Formula & Space group & Method & B$_0$ [GPa] \\
\hline
Zr5Fe & C2/m & DFT-r2SCAN & 97 \\
trigonal calcium magnesium gold phosphide (Ca$_3$Mg$_2$Au$_2$P$_4$) & P-3m1 & DFT-r2SCAN & 71 \\
rhombohedral Y$_2$MgZn$_{16}$ intermetallic & R3m & DFT-r2SCAN & 91 \\
cubic Mg$_3$GeN & Pm-3m & DFT-r2SCAN & 87 \\
orthorhombic La$_2$GeAs & Cmcm & r²SCAN+rVV10 & 68 \\
hexagonal Sc$_4$C$_2$SbS & P-6m2 & DFT-r2SCAN & 117 \\
tetragonal zirconium indium nitride (Zr$_4$In$_2$N) & I4$_1$/amd & DFT-r2SCAN & 123 \\
Zn2AlCr3S8 & R-3m & DFT-r2SCAN & 95 \\
orthorhombic Y$_2$ZrCo$_2$ intermetallic & Immm & DFT-r2SCAN & 75 \\
Ca6Ga2O & P21/c & DFT-r2SCAN & 30 \\
Al$_4$IrNiCo$_2$ & No. 166 & DFT-r2SCAN & 183 \\
tetragonal Sc$_3$Ag$_2$Ga intermetallic & P4/mmm & DFT-r2SCAN & 88 \\
rhombohedral Mn$_4$Rh$_3$Pt intermetallic & R-3m & DFT-r2SCAN & 176 \\
rhombohedral Y$_8$CAs$_3$Se$_4$ & R-3m & DFT-r2SCAN & 85 \\
monoclinic Sr$_2$Ir$_2$Zn$_3$Ga intermetallic & Cm & DFT-r2SCAN & 57 \\
3c-Fe$_7$Se$_8$ & - & DFT-r2SCAN & 67 \\
BiSF & P63mc & DFT-r2SCAN & 49 \\
monoclinic calcium tin selenide (CaSn$_3$Se$_4$) & Pm & r²SCAN+rVV10 & 40 \\
cubic titanium manganese iridium germanide (TiMnIrGe) & F-43m & DFT-r2SCAN & 240 \\
tetragonal MgZr intermetallic & P4/nmm & DFT-r2SCAN & 58 \\
BaMg2Zn2Ge2 & R-3m & DFT-r2SCAN & 49 \\
Co8RuS8 & Fm-3m & DFT-r2SCAN & 125 \\
rhombohedral InNb$_4$Te$_4$Se$_4$ & R3m & r²SCAN+rVV10 & 57 \\
monoclinic C$_3$H$_8$N$_4$O$_2$ & P2$_1$/c & r²SCAN+rVV10 & 15 \\